Computed values

| crystal | case | functional | remark | C_Q(⁶⁷Zn) [MHz] | η (EFG) |
|---|---|---|---|---|---|
| amorphous Ga-Zn-O with Ga:Zn = 1:5 | Zn atom (bonded to 4 O; 3.20 Å from the defect) at interstitial H (charge -1; as H on metal; nearest metals Zn at 1.7 Å, Zn at 1.8 Å, Zn at 2.9 Å, Zn at 3.0 Å and Ga at 3.1 Å) | r2SCAN meta-GGA | such values missed their lab check; a learned potential made the glass; usually not the lowest form at this charge | -27.2 | 0.72 |